Crystal & Space group & Method & Result \\
\hline
CdInGaTe$_4$ & I-4, #82 & r2SCAN+rVV10 & CBM effective mass 0.15 m₀ \\
Rb$_3$BiBr$_6$ & P4$_2$/m, #84 & r2SCAN+rVV10 & static relative permittivity 11 \\